Simulation summary

Task: estimate the mBEEF result for P substituting for S (3-fold site) in Al5S8 [F-43m] (1 in 32).
Answer: mean density of states in a window of roughly ±0.4 eV centred on EF 0.238 states/eV per atom

Q: What does PBEsol give for CrP [P-6m2]?
A: The mean density of states in a window of roughly ±0.4 eV centred on EF is 0.566 states/eV per atom.

Q: What does HSE06 give for rhombohedral RhIr₃Y₂ [R-3m]?
A: The mean density of states in a window of roughly ±0.4 eV centred on EF is 0.516 states/eV per atom, the modulus of rigidity (Hill average) is 88.34 GPa, the VRH Young's modulus is 231.7 GPa, the C11 is 339.9 GPa, the C12 is 159.2 GPa and the C13 is 126.9 GPa.

Q: What does HISS give for a neutral vacancy on the Ti sublattice (site 3 of 4) in trigonal NbTi₄ZrN₆ [P3m1] (48-atom host supercell) (remark: doubtful: the cells may differ in a second way, such as a distortion that only some of them made, so their differences needn't come from the stated change)?
A: The mean density of states in a window of roughly ±0.4 eV centred on EF is 0.275 states/eV per atom.

Task: estimate the PBEsol result for Zr substituting for Ti (12-fold site) in monoclinic AlGa₂Ti₄Ge₅ [C2] (1 out of 16).
Answer: mean density of states in a window of roughly ±0.4 eV centred on EF 0.447 states/eV per atom

Task: estimate the HSE06 result for a neutral La self-interstitial in rhombohedral Y₄La [R-3m] (35-atom host supercell).
Answer: mean density of states in a window of roughly ±0.4 eV centred on EF 1.219 states/eV per atom

Q: What does PBEsol give for Cr substituting for Fe in tetragonal FeScGe [P4/nmm] (1 out of 8)?
A: The mean density of states in a window of roughly ±0.4 eV centred on EF is 0.939 states/eV per atom, the spin polarization near EF is -24.69 %, the net spin magnetisation per cell is 10.97 Bohr magnetons and the largest single-site spin moment (m_max) is 1.732 Bohr magnetons.

Task: estimate the PBEsol result for a neutral Sr self-interstitial in tetragonal Ag₅MgSr [I-4m2] (28-atom host supercell).
Answer: mean density of states in a window of roughly ±0.4 eV centred on EF 0.344 states/eV per atom

Task: estimate the HSE06 result for Ge substituting for Al (4-fold site) in Sr2Ag4ZnAl3 [P-4m2] (1 in 12).
Answer: mean density of states in a window of roughly ±0.4 eV centred on EF 0.433 states/eV per atom

Q: What does r2SCAN give for a neutral vacancy on the Ga sublattice (8-fold site) in tetragonal SnGa₂In [P4/nmm] (32-atom host supercell) (remark: doubtful)?
A: The mean density of states in a window of roughly ±0.4 eV centred on EF is 0.492 states/eV per atom.

Task: estimate the HSE06 result for a neutral vacancy on the Ti sublattice (site 2 of 2) in orthorhombic CrTi₃N₄ [Pmmm] (32-atom host supercell).
Answer: mean density of states in a window of roughly ±0.4 eV centred on EF 0.237 states/eV per atom, spin polarization near EF -23.11 %, net spin magnetisation per cell 10.37 Bohr magnetons and largest single-site spin moment (m_max) 2.488 Bohr magnetons

Task: estimate the r2SCAN result for a neutral Zn vacancy in ScPtZn [P31m] (27-atom cell).
Answer: mean density of states in a window of roughly ±0.4 eV centred on EF 0.632 states/eV per atom